Calculated properties

ordered Sc0.4In0.2Al0.4N in Immm, under uniaxial strain of +3% in the [100] direction; DFT-PBEsol; mean electron mass 0.66 m_e